Simulation summary

r²SCAN+rVV10 with HSE06 band edges predicts that the point defect V_Te in tetragonal Al2SiTe (space group No. 122) has a (2+/+) double donor level above the valence band of 0.59 eV, a (2+/+) double donor level below the conduction band of 0.99 eV, a (+/0) donor level above the valence band of 0.60 eV and a (+/0) donor level below the conduction band of 0.98 eV. hybrid DFT (HSE06) predicts that Cu on Ge's site in monoclinic Cu2GeS3 (space group Cc) (remark: further charges may be stable) has a (-/2-) double acceptor level above the valence band of 0.88 eV and a (-/2-) double acceptor level below the conduction band of 0.31 eV. r²SCAN with HSE06 band edges predicts that Mg on Cu's site in Cu2CdSiTe2S2 (space group Fmm2) has a (+/0) donor level above the valence band of 1.15 eV and a (+/0) donor level below the conduction band of 0.02 eV. DD-RSH-CAM gives the point defect Mg_Y in orthorhombic Y2Se3 (space group No. 70) (Wyckoff position 16g (0.12, 0.12, 0.04)) (remark: further charges may be stable) a (+/-) transition level above the valence band of 0.48 eV and a (+/-) transition level below the conduction band of 1.95 eV.